Computed values

a single Mo adatom on Cu(100) with Au in a quarter of its top layer was studied in transition-state theory on RPBE with r²SCAN+rVV10's prefactor (remark: not checked against measurements; the adatom is metastable, as it's lower once it enters or rearranges the surface; the added element's arrangement is assumed; the prefactor is assumed, and may be tenfold off), where its rate per path of exchange with a surface atom (25 °C) equals 460000 s⁻¹, its rate per path of exchange with a surface atom (100 °C) equals 1.2e+07 s⁻¹, its rate per path of exchange with a surface atom (250 °C) equals 4.9e+08 s⁻¹ and its rate per path of exchange with a surface atom (400 °C) equals 3.8e+09 s⁻¹. Within transition-state theory on r²SCAN+rVV10 with RPBE's prefactor, a single Ru adatom on the Co(0001) surface alloy with 25 at.% Pb in the outermost layer (remark: not checked against measurements; the adatom is metastable, as it's lower once it enters or rearranges the surface; the added element's arrangement is assumed; the prefactor is assumed, and may be tenfold off) is found to have a rate per path of exchange with a surface atom (25 °C) of 8.3e-08 s⁻¹, a rate per path of exchange with a surface atom (100 °C) of 0.00067 s⁻¹, a rate per path of exchange with a surface atom (250 °C) of 19 s⁻¹ and a rate per path of exchange with a surface atom (400 °C) of 5700 s⁻¹. Within transition-state theory on PBEsol, an isolated Ru adatom on Mo(100) (remark: the same calculation in r2SCAN+rVV10 missed its lab check on barriers; a lower route may have been missed; a lower site may have been missed; the prefactor is assumed, and may be tenfold off) is found to have a rate per path of exchange with a surface atom (25 °C) of 7.7e-07 s⁻¹, a rate per path of exchange with a surface atom (100 °C) of 0.0038 s⁻¹, a rate per path of exchange with a surface atom (250 °C) of 63 s⁻¹ and a rate per path of exchange with a surface atom (400 °C) of 14000 s⁻¹. a single Cu adatom on two layers of pseudomorphic Cu on Ru(0001) was studied in transition-state theory on r²SCAN+rVV10 (remark: not checked against measurements; the added element's arrangement is assumed; the prefactor is assumed, and may be tenfold off), where its rate per path of exchange with a surface atom (25 °C) equals 300000 s⁻¹, its rate per path of exchange with a surface atom (100 °C) equals 7.3e+06 s⁻¹, its rate per path of exchange with a surface atom (250 °C) equals 2.7e+08 s⁻¹ and its rate per path of exchange with a surface atom (400 °C) equals 2e+09 s⁻¹. Within transition-state theory on r²SCAN+rVV10 with PBEsol's prefactor, a single Ru adatom on Ta(110) with Cr in a quarter of its top layer (remark: not checked against measurements; the program warned about an electronic state; the added element's arrangement is assumed; the prefactor is assumed, and may be tenfold off) is found to have a rate per path of exchange with a surface atom (25 °C) of 1.2e-08 s⁻¹, a rate per path of exchange with a surface atom (100 °C) of 0.00014 s⁻¹, a rate per path of exchange with a surface atom (250 °C) of 5.9 s⁻¹ and a rate per path of exchange with a surface atom (400 °C) of 2200 s⁻¹. Within transition-state theory on RPBE with r²SCAN+rVV10's prefactor, a single Cu adatom on the W(110) surface alloy with 25 at.% Ga in the outermost layer (remark: not checked against measurements; the added element's arrangement is assumed; the prefactor is assumed, and may be tenfold off) is found to have a rate per path of exchange with a surface atom (25 °C) of 0.0036 s⁻¹, a rate per path of exchange with a surface atom (100 °C) of 3.1 s⁻¹, a rate per path of exchange with a surface atom (250 °C) of 7000 s⁻¹ and a rate per path of exchange with a surface atom (400 °C) of 500000 s⁻¹. an isolated Rh adatom on Ir(100) was studied in transition-state theory on RPBE with r²SCAN+rVV10's prefactor (remark: the same calculation in r2SCAN+rVV10 missed its lab check on barriers; the prefactor is assumed, and may be tenfold off), where its rate per path of exchange with a surface atom (25 °C) equals 6.6e-05 s⁻¹, its rate per path of exchange with a surface atom (100 °C) equals 0.15 s⁻¹, its rate per path of exchange with a surface atom (250 °C) equals 940 s⁻¹ and its rate per path of exchange with a surface atom (400 °C) equals 120000 s⁻¹. a single Mo adatom on one layer of pseudomorphic Co on Rh(111) was studied in transition-state theory on PBEsol (remark: not checked against measurements; the adatom is metastable, as it's lower once it enters or rearranges the surface; it's partly embedded in the top layer; the added element's arrangement is assumed; the prefactor is assumed, and may be tenfold off), where its rate per path of exchange with a surface atom (25 °C) equals 14000 s⁻¹, its rate per path of exchange with a surface atom (100 °C) equals 690000 s⁻¹, its rate per path of exchange with a surface atom (250 °C) equals 5.7e+07 s⁻¹ and its rate per path of exchange with a surface atom (400 °C) equals 6.6e+08 s⁻¹. a lone aluminum adatom on Al(100) was studied in transition-state theory on RPBE with r²SCAN+rVV10's prefactor (remark: the same calculation in r2SCAN+rVV10 missed its lab check on barriers; the prefactor is assumed, and may be tenfold off; only a scale, as the barrier is under 3 kT), where its rate per path of exchange with a surface atom (250 °C) equals 7e+11 s⁻¹ and its rate per path of exchange with a surface atom (400 °C) equals 1.2e+12 s⁻¹.